Computed values

Q: What does PBEsol ΔSCF on r2SCAN+rVV10 geometries give for a surface Pt atom (bonded to 9 Pt, and to C of the adsorbate; 0.2 Å above the adsorbate-free surface's top heavy atom) beside the adsorbed product of the step ZnEt2 → ZnEt* + Et* on pristine Pt(111) (adsorption density 0.94 nm⁻²) (remark: its lab check passed, but had no case like this; the program warned about the relaxation's electronic state; the product may have lower forms)?
A: The Pt 4f7/2 core-level binding energy relative to EF (calibrated against one experimental peak) is 71.39 eV and the binding energy offset of the platinum 4f7/2 photoemission peak from the substrate's own peak is 0.33 eV.